Crystal & Case & Method & Remark & Result \\
\hline
adsorbed layer of CHC on Al-terminated Al$_3$Ti(110) & 1.4 nm² cell & r2SCAN+rVV10//rev-vdW-DF2 & not checked against measurements & adlayer formation energy per adsorbate at 0.7/nm², with gaseous CH$_4$ and H$_2$ as reference states 3.30 eV \\
gas-phase dissociative electron attachment e⁻ + InMe2(SiCl3) → InMe(SiCl3)⁻ + CH3 & - & PBE0-D3(BJ)//ωB97X-D3(BJ) & not checked against measurements & thermochemical threshold at 0 K 0.21 eV \\